DFT results

compound & case & method & remark & Arrhenius activation energy for reaction from the adsorbed state (250 °C) [eV] & log10 of the rate constant from the adsorbed state in s⁻¹ at 250 °C & log10 of the backward rate constant (s⁻¹) at 250 °C & k$_B$ T² d ln k$_{des}$/dT for the gaseous product at 250 °C [eV] & decadic logarithm of the rate constant for release of the gaseous product from the surface in s⁻¹ at 250 °C & log10 of the reactive uptake coefficient at 250 °C \\
\hline
methylated amorphous SiO2 (a model of SiOCH), with 2.8 Si-CH3 and 1.4 OH per nm² & reaction O-H* + HfCl4 → O-HfCl3* + HCl at a full inhibitor layer of bis(dimethylamino)dimethylsilane (bound by SiMe2(NMe2)2 + H* → SiC4H12N* + C2H7N; 0.7 per nm²), 1.45 nm² cell, gas at 10 Pa & transition-state theory on optB88-vdW//r²SCAN+rVV10 & not checked against measurements; one patch of a glass that a learned potential made; the slab may have a lower form; with estimated vibrations & 0.58 & 7.0 & 8.9 & 0.29 & 11.1 & -4.2 \\